When interstitial H in non-crystalline In-Zn oxide of metal ratio In:Zn = 5:1 (realization no. 4 of the 174-atom cell, electron chemical potential at the CBM, atomic reference ½H2) is calculated with HSE06 (relaxed in HSE06) (remark: a learned potential made the glass; not checked against measurements), the ΔE_f of the most stable configuration among the sites, q = +1 is -1.68 eV and the formation energy at the most stable site in charge state -1 (hydride only at charge -1) is 0.93 eV.
We ran HSE06 on interstitial H in non-crystalline In-Zn oxide of metal ratio In:Zn = 1:1 (realization no. 1 of the 162-atom cell, electron chemical potential at the CBM, atomic reference ½H2) (remark: a learned potential made the glass; not checked against measurements; includes a lasting rearrangement of the glass) and found that its formation energy of a hydroxyl with two nearby trapped electrons at the most stable site in charge state -1 is -0.42 eV.
We ran HSE06 on hydrogen interstitial defect in amorphous In-Ga-Zn oxide of metal composition In:Ga:Zn = 2:1:3 (sample-averaged, Fermi level at the conduction band minimum (n-type limit), ½H2 reference) (remark: a learned potential made the glass; not checked against measurements) and found that its ΔE_f of the most stable configuration among the sites, q = +1 is -1.27 eV and its formation energy at the most stable site in charge state -1 (hydride only at charge -1) is 0.73 eV.
We ran r2SCAN on vacant O site in amorphous In–Ga oxide (In:Ga = 3:1) (realization no. 5 of the 180-atom cell, electron chemical potential at the CBM, atomic reference ½O2) (remark: a learned potential made the glass; not checked against measurements; corrected for the glass's own relaxation) and found that its ΔE_f of the most stable configuration among the sites, q = +2 is 1.00 eV.